Within DD-PBE0 on HSE06 geometries, Hg on Si's site in beta-Si3N4 [P63/m] (charge 0, spin 1, about Cs symmetry, nucleus: Hg with 4 N at 2.04 to 2.16 Å, part of the defect, 2.16 Å from the atom with the most spin) is found to have a net spin on the atom (in its Voronoi cell) of 0.119 electrons.

Within DFT-HSE06, a Be–S defect pair (Be$_{Ga}$–S$_{O}$) in monoclinic Ga$_2$O$_3$ (charge 0, spin 1/2, on the Ga site with 4 O at a mean 1.84 Å and the O site with 3 Ga at a mean 1.91 Å, about Cs symmetry, nucleus: Ga with 4 O at 1.83 to 1.87 Å, 3.25 Å from the atom with the most spin, mean of 2 alike) (remark: this charge is never the stable one; the isotropic part lacks core polarization) is found to have an isotropic ⁶⁹Ga hyperfine coupling a of -12.3 MHz and an axial ⁶⁹Ga hyperfine coupling b (A∥ = a + 2b) of 0.31 MHz.

Within r²SCAN molecular dynamics, the recoil ejection of H from the surface of initially bare Si(100), with buckled dimers (p(2×2)), then modified (added H: 5.1 per nm²) (kick along the outward normal to the H atom, which has 1 H-Si bond to the surface and is outermost, 1.18 nm² cell at 0 K, one trajectory after a recoil of 3.707 eV) is found to have a force pulling the H back (at 2.13 fs) of 2.89 eV/Å, a force pulling the H back (at 4.93 fs) of 2.38 eV/Å, a force pulling the H back (at 9.1 fs) of 0.81 eV/Å and a force pulling the H back (at 15.05 fs) of 0.34 eV/Å.

Substitutional Li on the Zn site (Li$_{Zn}$) in MgZnO$_2$ [Pmc2$_1$, #26] (ordered phase of the alloy) was studied in DD-RSH-CAM (remark: the host's gap may be too wide; this method missed its lab check), where its transition level above valence band (+1/0) equals 1.52 eV, its transition level below conduction band (+1/0) equals 4.21 eV, its transition level above valence band (0/-1) equals 2.36 eV and its transition level below conduction band (0/-1) equals 3.37 eV.

Within DFT-r2SCAN, interstitial Co (Co$_{i}$) in cassiterite (SnO$_2$) (at the global minimum of its migration energy profile) (remark: the supercell may bias an open shell's anisotropy; not checked against measurements) is found to have a lowest principal value of the elastic dipole (positive if it expands the crystal) (charge +3, Fermi level at the valence band top) of 2.9 eV, a middle principal value of the elastic dipole (positive if it expands the crystal) (charge +3, Fermi level at the valence band top) of 4.8 eV and a highest principal value of the elastic dipole (positive if it expands the crystal) (charge +3, Fermi level at the valence band top) of 15.8 eV.

The band of the bend of CH bonded to two C and Ru (the 2nd highest in wavenumber of 6 such; one mode per cell) at the reacting site before the step O-Ru(C5H5)(CO)2* + H2O → O-Ru(OH)(CO)2* + CpH (earlier: RuCpEt(CO)2 binds at O-H and loses Et as C2H6) on hydroxylated (101) face of α-cristobalite SiO$_2$ with 4.9 OH nm⁻² present as single silanols (cell covering 1.6 square nanometres) was studied in rev-vdW-DF2 (remark: not checked against measurements), where its infrared intensity (per cell, field normal to the surface) equals 0.0 km/mol.

One H2O molecule in glassy TiSi$_2$O$_6$ (at one cell's bottleneck, in a ring of 1 Ti, 5 Si and 6 O atoms, centred 1.7 Å from the nearest atom of the undisturbed glass, closest contact H to O 1.68 Å) was studied in r²SCAN+rVV10 (remark: a learned potential made the glass), where its length of the hop over the barrier equals 4.7 Å, its largest net move of an atom of the glass in the hop over the barrier equals 0.6 Å, its barrier of that single hop from its shallower side (at coarser settings) equals 0.80 eV and its barrier of that single hop from its deeper side (at coarser settings) equals 1.20 eV.

Within HISS, hydrogen interstitial (H_i) in amorphous In-Ge oxide with In:Ge = 5:1 (sample #5 (155 atoms), Fermi level at the CBM, relative to ½H$_2$) (remark: a learned potential made the glass; not checked against measurements) is found to have a formation energy at the most stable site (charge +1) of -1.16 eV and a formation energy at the most stable site (charge -1, counting only the hydride at -1) of 0.27 eV.

Within rev-vdW-DF2, an ordered monolayer of the alcohol C4H10O (R-OH → RO* + H*, R = butyl, H* on a surface anion) on bare tetragonal SrTiO3(001), TiO2-ended (remark: not checked against measurements; a small difference, which magnifies errors; at one density or more, protons moved, so the layer isn't quite the equation's product) is found to have a reaction energy per added molecule (on going from 3.30 to 4.95 per nm², negative if favourable) of -1.3 eV.

Within ωB97X-D3(BJ), the reactant complex of the gas-phase ligand exchange PtH(MeCp)(CH3)2 + AlH3 → PtH2(MeCp)(CH3) + AlH2(CH3) (singlet) is found to have a Pt-C distance (bond that the reaction breaks) of 2.07 Å, a Pt-C Mayer bond order (bond that the reaction breaks) of 0.93, a Al-H distance (bond that the reaction breaks) of 1.60 Å, a Al-H Mayer bond order (bond that the reaction breaks) of 0.92, a Pt-H distance (bond that the reaction forms) of 3.31 Å and a Pt-H Mayer bond order (bond that the reaction forms) of 0.02.

A F–Hf defect pair (F$_{O}$–Hf$_{La}$) in A-type La$_2$O$_3$ (charge +2, on the O site with 6 La at 2.73 Å, atom: O with 1 Hf at 2.20 Å, 4 La at 2.60 to 2.80 Å and 2 O at 2.72 to 2.80 Å, 2.2 Å from the defect) was studied in PBEsol ΔSCF on r²SCAN geometries (remark: such values missed their lab check), where its core-level O 1s binding-energy shift (relative to the same site in the perfect crystal) equals 0.41 eV and its core-level O 1s binding-energy shift (relative to the mean over O's sites in the perfect crystal) equals 0.15 eV.

A neutral B atom on In's site in (2×4) mixed-dimer phase of the bare InP(001) surface (cell cross-section 2.77 nm² parallel to the surface) was studied in r²SCAN+rVV10, where its Bader charge of the B atom (in the top atomic layer) equals -0.12 e, its Bader charge of the B atom (in the second atomic layer (a fourfold site next to two cations)) equals 0.00 e, its Bader charge of the B atom (in the second atomic layer (a threefold site next to one cation)) equals 0.19 e, its Bader charge of the B atom (in the fourth atomic layer) equals 0.56 e and its Bader charge of the B atom (in the sixth atomic layer) equals 0.56 e.

S-adsorbed Rh(111) (θ = 5.4 S/nm², initially adsorbate-free surface) (simulation cell with a 0.75 nm² cross-section parallel to the surface) was studied in r²SCAN+rVV10 (remark: r2SCAN+rVV10's magnetism here may be an artefact; this method missed its lab check on level shifts), where its work function equals 5.32 eV and its change in work function from the unmodified surface equals 0.08 eV.

Within DFT-r2SCAN, a Zn atom (with a share of the trapped electrons; neighbours O at 1.98, 2.04 and 2.09 Å; nearest metal Zn at 2.44 Å; 2.46 Å from the defect) at interstitial H (charge -1; as a hydroxyl; nearest metals Zn at 2.4 Å, Zn at 2.5 Å, Zn at 2.5 Å, Zn at 2.8 Å and Zn at 3.1 Å) in amorphous Ga-Zn oxide (Ga:Zn = 1:5) (remark: a learned potential made the glass; it may ionize in a larger cell; metals trap two of the electrons, and in HSE06 such forms are almost never as stable as charge +1) is found to have a gain of s electrons in the atom's sphere (relative to the same atom without the defect) of 0.12.

An O–Te defect pair (O$_{As}$–Te$_{As}$) in zinc blende GaAs [F$\bar{4}$3m, #216] (charge +1, spin 1/2, about C1 symmetry, nucleus: Ga with 3 As at 2.46 Å, with the most spin) was studied in DFT-HSE06 (remark: this charge is never the stable one), where its net spin on the atom (in its Voronoi cell) equals 0.383 electrons, its net s spin on the atom (in its PAW sphere) equals 0.106 electrons, its net p spin on the atom (in its PAW sphere) equals 0.185 electrons and its net d spin on the atom (in its PAW sphere) equals -0.002 electrons.

Mg-doped layered hexagonal BeO (4.17% of cation sites, layers held flat) (fully relaxed, single Be$_{46}$Mg$_2$O$_{48}$ SQS) was studied in DFT-PBEsol (remark: not checked against measurements), where its energy relative to the wurtzite phase equals 288.8 meV per formula unit.